First-principles data

TPSS predicts that Si$_4$Ti$_3$V (Pmmm) has a density of states within about 0.2 eV of the Fermi energy of 0.637 states/eV per atom.

LDA gives HfSnS4 (C2/m) a volume of 21.1 Å3/atom.